Computed values

Crystal & Symmetry & Theory & Re ε$_r$ at 633 nm wavelength & Dielectric loss factor ε″ at 633 nm wavelength \\
\hline
YMg$_3$Rh & P2$_1$/m & DFT (r2SCAN) & -8.6 & 15 \\
SrLaPt$_2$Zn$_2$ & P$\bar{3}$m1 & DFT (r2SCAN) & -8.5 & 13 \\